Compound	Symmetry	Case	Theory	Mean atomic volume [Å^3/atom]
InGaAsP	Pm, monoclinic	2/2 superlattice	MACE-MPA-0 (machine-learned potential)	25.1
Al3PAs2	I-4m2, tetragonal	-	GFN1-xTB (tight binding)	21.5